First-principles data

BaPtGe3 [I4mm], (100) surface; r2SCAN meta-GGA; specific surface energy 0.8 J/m2